| crystal | symmetry | case | theory | result |
|---|---|---|---|---|
| trigonal In₄Ga₂N₃As₃ | P3m1, #156 | +2.25% biaxial strain parallel to (0001) | PET-OMat-S (machine-learned potential) | energy relative to the unstrained cell 6.784 meV/atom; mean in-plane stress, positive in tension 2.292 GPa |
| CaMgCo2Si2 | P-3m1 | at 9 GPa | PBEsol+SOC | magnetic moment 0.07 μB/atom |
| orthorhombic ReCr₅ | Cmmm, #65 | - | DFT (r2SCAN) | density 10.38 g/cm³; mean distance to the nearest neighbour 2.444 Å; lattice constant a 4.079 Å; lattice constant b 12.15 Å; lattice constant c 2.881 Å; mean distance from the Re site to its 8 nearest neighbours 2.515 Å |
| orthorhombic LiSbS₂ | Pnma, #62 | - | GW (G₀W₀@PBE) | onset of strong absorption (10 per μm) 2.892 eV; reflectance at 589 nm 25.37 %; refractive index at 589 nm 3.030; extinction coefficient at 589 nm 0.000; refractive index at 193 nm 1.621; extinction coefficient at 193 nm 1.790 |